Computed values

With B2GP-PLYP-D3(BJ)//ωB97X-D3(BJ), we obtain for the gas-phase dissociative ionization e⁻ + GaCl3(PMe3) → GaCl3 + PMe3⁺ + 2 e⁻ (remark: not checked against measurements) a thermochemical threshold Eth(0 K) of 9.35 eV.
Calculations on the gas-phase dissociative ionization e⁻ + Ti(C5Me5)(OMe) → Ti(OMe)⁺ + C5Me5 + 2 e⁻ with ωB97M-V//ωB97X-D3(BJ) (remark: not checked against measurements) yield a thermochemical threshold Eth(0 K) of 10.36 eV.
With PBE0-D3(BJ)//ωB97X-D3(BJ), we obtain for the gas-phase ion-pair formation e⁻ + GaMe2(NHtBu) → GaMe2⁻ + NHtBu⁺ (rearranged) + e⁻ (remark: not checked against measurements) a thermochemical threshold Eth(0 K) of 7.60 eV.
With B2GP-PLYP-D3(BJ)//ωB97X-D3(BJ), we obtain for the gas-phase dissociative electron attachment e⁻ + GaMe2(NEt2) → GaMe2 + NEt2⁻ (remark: not checked against measurements) a thermochemical threshold Eth(0 K) of 2.80 eV.